{"formula": "LiZnCrF6", "sg": "P42nm", "xc": "r2SCAN+U", "atomic volume [Å³ per atom]": 10.8}
{"formula": "RbLaF₄", "sg": "P2₁/m, no. 11", "case": "temperature: 300", "xc": "Boltzmann equation in PET-MAD, on a structure that the potential relaxed and DFT didn't", "κ_C/(κ_P + κ_C) at 300 K (phonon BTE, ML potential) [%]": 19, "four-phonon scattering fraction for heat-carrying phonons at 300 K (BTE, MLIP) [%]": 9, "phonon MFP at 50% of cumulative κ_L at 300 K from the Boltzmann transport equation with an MLIP [nm]": 6.5}